Calculated properties

According to DFT-r2SCAN, Pd<sub>3</sub>Ag<sub>2</sub>Au<sub>4</sub> (C2/m) has an electrons per atom (filled shells, Pd 4d) of 9.5, a band centre from the Fermi level (filled shells, Pd 4d) of -2.10 eV, an electrons per atom (filled shells, Ag 4d) of 9.8, a band centre from the Fermi level (filled shells, Ag 4d) of -4.40 eV, an electrons per atom (filled shells, Au 5d) of 9.8 and a band centre from the Fermi level (filled shells, Au 5d) of -4.12 eV.

At the DFT-r2SCAN level, LaY<sub>2</sub>Ga<sub>4</sub> (Immm) shows a colour CIELAB (L*) of 71, a colour CIELAB (a*) of 6, a colour CIELAB (b*) of 1 and a colour CIELAB (C*) of 6.

According to r2SCAN+rVV10, ordered LaTe<sub>0.5</sub>Se<sub>0.125</sub>S<sub>0.375</sub> (R-3m) has a band centre from the Fermi level (filled shells, Te 5p) of -3.72 eV, an electrons per atom (filled shells, Se 4p) of 4.4, a band centre from the Fermi level (filled shells, Se 4p) of -4.58 eV, an electrons per atom (filled shells, S 3p) of 4.4 and a band centre from the Fermi level (filled shells, S 3p) of -4.80 eV.

According to r2SCAN+rVV10, C<sub>6</sub>H<sub>8</sub>N<sub>2</sub> (P2<sub>1</sub>/c) has an electron density of states mass of 2.1 m_e, an effective density of conduction states at 300 K of 7.7e+19 per cm³, a distance to the next conduction band of 0.00 eV, a hole mass of 2.0 m_e, a hole density of states mass of 2.0 m_e and an effective density of valence states at 300 K of 7.4e+19 per cm³.

At the DFT-r2SCAN level, HfCrGe (P-62m) shows a bulk modulus of 136 GPa.

At the r2SCAN+U shifted to the HSE06 gap level, CaNi<sub>3</sub>(CO<sub>3</sub>)<sub>4</sub> (R32) shows a refractive index at long wavelengths of 1.76, an electronic permittivity of 3.09, a refractive index at 589 nm of 1.78, a birefringence at long wavelengths of 0.199, a birefringence at 589 nm of 0.211 and a Abbe number of 48.

At the r2SCAN+rVV10 level, K<sub>2</sub>Hg<sub>2</sub>Bi (Immm) shows a mean interband ε2 from 800 to 2500 nm of 3.3.

According to r2SCAN shifted to the HSE06 gap, Ag3(PF6)Br2 (C2/m) has a refractive index at 589 nm (at 24° from a) of 1.75, a refractive index at 589 nm (along b) of 1.79 and a refractive index at 589 nm (at 26° from c) of 1.86.

According to DFT-r2SCAN, NaAcOCl<sub>2</sub> (P4/nmm) has an electrons per atom (filled shells, Ac 6d) of 1.1, a band centre from the valence band top (filled shells, Ac 6d) of -1.87 eV, an electrons per atom (filled shells, Ac 5f) of 0.4, a band centre from the valence band top (filled shells, Ac 5f) of -1.28 eV, an electrons per atom (filled shells, O 2p) of 4.7 and a band centre from the valence band top (filled shells, O 2p) of -0.92 eV.

At the DFT-r2SCAN level, ordered Rb<sub>0.5</sub>K<sub>0.5</sub>OH (I4/m) shows a mean electron mass of 0.44 m_e.

According to r2SCAN+rVV10, nesquehonite (MgCO<sub>3</sub>·3H<sub>2</sub>O) has an elastic constant (C46) of 0.5 GPa.

At the DFT-r2SCAN level, Sr<sub>2</sub>Ni<sub>3</sub>PdSb<sub>4</sub> (P-4m2) shows a wavelength (dip in reflectance) of 480 nm and a reflectance (dip in reflectance) of 31 %.